DFT results

InHBr2 in I4/mcm
functional: DFT-HSE06
density ρ: 3.990 g/cm³
mean nearest-neighbour distance: 2.143 angstrom
a-axis lattice constant: 7.505 angstrom
unit cell dimension c: 8.146 angstrom
mean distance between the indium site and the 8 closest atoms: 3.479 angstrom

La2Au6Al in P-3m1
functional: DFT-PBEsol
elastic stiffness c44: 32.66 GPa
νH: 0.397
longitudinal acoustic velocity (polycrystalline average): 3.252 km s⁻¹
transverse elastic wave velocity in the polycrystal: 1.347 km s⁻¹
ΘD (elastic): 164.6 K

Sc4Ag2NiAl in R-3m
functional: DFT-PBEsol
elastic stiffness c33: 175.2 GPa
elastic stiffness c44: 33.13 GPa
νH: 0.337
longitudinal acoustic velocity (polycrystalline average): 5.084 km s⁻¹
transverse elastic wave velocity in the polycrystal: 2.521 km s⁻¹
ΘD (elastic): 319.9 K

BaMg2LaCu in P4/mmm
functional: BEEF-vdW
formation energy per atom: 0.0 eV atom⁻¹

Pt3AuSn8 in R-3
functional: BEEF-vdW
mean density of states in a window of roughly ±0.4 eV centred on EF: 0.494 states/eV per atom

InGaAl3Sb5 in R3m, under biaxial strain of -1.5% in the (0001) plane
functional: DFT-HSE06
calculated lowest direct band-gap energy E_dir: 1.047 eV

BiScOS2 in P4/nmm
functional: MS0
V/N: 19 Å3/atom

ErHf2Ga4 in I4/mmm
functional: MACE-MPA-0 (machine-learned potential)
formation energy per atom: -0.5 eV atom⁻¹

Sc2CuGeO5 in P3m1
functional: DFT (LDA)
remark: doubtful: it includes the strain energy of another functional's geometry
formation energy per atom: -2.4 eV atom⁻¹

CoPd2 in C2/m, ferromagnetic configuration
functional: DFT-r2SCAN
formation energy per atom: 0.0 eV atom⁻¹

Mn6SiGeC2 in I-42m, under biaxial strain of +2% in the (001) plane
functional: SevenNet-l3i5 (machine-learned potential)
E_strain: 11.47 meV/atom
mean biaxial stress (tension positive): 8.093 GPa

Y2ScGaN4 in I-4m2
functional: DFT-PBEsol
50th-percentile optical transition energy: 3.894 eV

As2Ga2S3Te3 in R3m, under biaxial strain of +1% in the (0001) plane
functional: r2SCAN+rVV10
a-axis lattice constant: 3.818 angstrom
unit cell dimension c: 55.95 angstrom
density ρ: 5.420 g/cm³
mean nearest-neighbour distance: 2.658 angstrom
smallest first-neighbour distance of sulfur: 2.456 angstrom
maximum first-shell bond length around sulfur: 2.776 angstrom

TlGeTe3 in P21/m, at p = 0.5 GPa
functional: OFR2
remark: doubtful: the cells may differ in a second way, such as a distortion that only some of them made, so their differences needn't come from the stated change
mean density of states in a window of roughly ±0.2 eV centred on EF: 0.427 states/eV per atom

Nb3VCrN5 in R3m
functional: DFT-HSE06
formation energy per atom: -1.0 eV atom⁻¹

C2H4P4 in Cc, at 3 GPa
functional: DFT (LDA)
calculated electronic band gap: 1.1 eV

Zr8V in I4/mmm, under biaxial strain of +1.5% in the (001) plane
functional: DFT-r2SCAN
a-axis lattice constant: 11.28 angstrom
unit cell dimension c: 3.164 angstrom
density ρ: 6.441 g/cm³
mean nearest-neighbour distance: 2.994 angstrom
smallest first-neighbour distance of zirconium: 2.913 angstrom
maximum first-shell bond length around zirconium: 3.466 angstrom

RbZnP in P-6m2
functional: BEEF-vdW
bulk modulus K: 33 GPa

CsBiH in C2/m
functional: DFT-PBEsol
formation energy per atom: -0.2 eV atom⁻¹

Nb in Im-3m, -1.6% biaxial strain in the (110) plane
functional: DFT-r2SCAN
density ρ: 8.640 g/cm³
mean nearest-neighbour distance: 2.813 angstrom
smallest first-neighbour distance of niobium: 2.813 angstrom
maximum first-shell bond length around niobium: 2.892 angstrom
strain perpendicular to the (110) plane: 2.492 %
measured: unstrained Nb (bcc, Im-3m): density = 8.58 g/cm³ (293 K, X-ray diffraction)

Nb6FeSb2 in P-62m
functional: DFT-PBEsol
bulk modulus K: 182 GPa

Li2InAlSSe3 in P1
functional: DFT (LDA)
mh* (harmonic average over directions): 0.606 m_e

Ni8In2Sb in C2/m
functional: DFT-PBEsol
V/N: 13 Å3/atom

Fe9Co2Pt in P4/mmm
functional: SevenNet-0 (machine-learned potential)
remark: doubtful: it relaxed to a cell whose proportions differ from the given one's by over 8%
elastic stiffness c44: 97.61 GPa
νH: 0.418
longitudinal acoustic velocity (polycrystalline average): 5.624 km s⁻¹
transverse elastic wave velocity in the polycrystal: 2.111 km s⁻¹
ΘD (elastic): 310.7 K